DFT results

| Formula | Symmetry | Case | Method | Remark | Result |
|---|---|---|---|---|---|
| Y3Ge7(010) | Cmmm | - | the study of adsorption in BEEF-vdW (on RPBE's structures) | - | BEEF-vdW ensemble spread of the O* binding energy 0.47 eV |
| La4Sb3S(01-18) | R-3m | - | r²SCAN | - | work function Φ 3.28 eV |
| BiTiNbO6 | P1 | - | r²SCAN+rVV10 | - | net magnetic moment μ 0.00 μ_B/atom |
| La5Ni2Al3 | Cmcm | - | r²SCAN | - | mass density 5.78 g/cm³; energy relative to the most stable decomposition products 3 meV/atom; E_coh 4.39 eV/atom; DOS(EF) 0.84 per eV per atom |
| Al3BC(20-21) | P63/mmc | - | r²SCAN | may be polar | specific surface energy 1.98 J/m^2 |
| CsAuGeSe3 | C2/m | - | HSE06 | - | calculated electronic band gap 1.80 eV |
| Cs16SF15 | Fm-3m | - | r²SCAN | the magnetic order is undecided | net magnetic moment μ 0.03 μ_B/atom |
| In8W(PF6)7F6 | P-1 | - | r²SCAN | - | mass density 3.79 g/cm³; energy relative to the most stable decomposition products 61 meV/atom; E_coh 4.07 eV/atom |
| TlCu4Se3 | P4/mmm | - | r²SCAN+rVV10, with faces that a learned potential relaxed and DFT didn't | - | formation energy of a 5 nm nanoparticle from MLIP-relaxed slabs (no DFT relaxation) -0.163 eV/atom |
| orthorhombic YCrO3 | - | - | HSE06 | - | calculated electronic band gap 4.44 eV |
| inverse spinel MgIn2O4 | Imma | - | r²SCAN | - | mass density 6.02 g/cm³; energy relative to the most stable decomposition products 33 meV/atom; E_coh 4.69 eV/atom |
| ScRh16Pt7(110) | Cm | - | r²SCAN | - | specific surface energy 2.39 J/m^2 |
| TaP2 | C2/m | He_i defect | r²SCAN | in a cell of 18 atoms | binding energy (BE) of one additional He atom -2.75 eV; excess volume of the cell with one added He atom over the pristine cell 5.8 Å^3 |
| CrZr2O6 | P-1 | - | r²SCAN+U | - | E_f -3.11 eV/atom |
| YSiI | P-3m1 | - | r²SCAN+rVV10 | - | shear elastic modulus 16 GPa; elastic modulus (E) 41 GPa |
| Mn5Al | P-3m1 | - | r²SCAN | - | B0 79 GPa |
| ZnAlAsS | R3m | - | r²SCAN+rVV10, without spin-orbit coupling, at 300 K | - | electron DOS mass 0.20 mₑ; m*_DOS,h 1.29 mₑ |
| Ag2MgSiS4 | Pc | - | evGW0 | - | calculated electronic band gap 3.65 eV |
| Ti8C3N4(100) | C2/m | slab: large | r²SCAN | - | ΔE_F* (r2SCAN) -3.006 eV |
| Sr3Hg2Tl | Cmmm | - | r²SCAN | - | volume per atom 32.0 Å³/atom |
| CsAsTe2 | C2/c | - | HSE06 | - | calculated direct band gap 1.18 eV |
| Ag4P2S7 | C2/c | - | r²SCAN+rVV10 | - | shear elastic modulus 16 GPa; elastic modulus (E) 43 GPa |
| BiSc2O2(001) | I4/mmm | - | RPBE | on (001), next to Bi and Sc | RPBE energy barrier for dissociative chemisorption of H2(g) 0.74 eV; RPBE transition-state energy for H2 dissociation 0.74 eV |
| NdMnO3 | Pnma | - | HSE06 | 4f levels left out | calculated electronic band gap 0.00 eV |